bare Si(100), with buckled dimers (p(2×2)), one impact of a neutral 50 eV Ne atom, incident along the normal, aimed at a point 0.1 Å from the highest Si atom, on a line that passes 0.10 Å from Si at the top and 1.82 Å from Si 1.4 Å below the top, slab at 0 K, depths below the host's highest atom, negative above it; r²SCAN molecular dynamics (remark: the pseudopotentials make the closest collision's repulsion too low; one trajectory, not a mean); ΔE_pot at 0.6 fs 0.05 eV; ΔE_pot at 3.6 fs 0.30 eV; ΔE_pot at 6.6 fs 1.68 eV; ΔE_pot at 9.6 fs 7.27 eV; ΔE_pot at 13.3 fs 27.76 eV; ΔE_pot at 16.6 fs 6.81 eV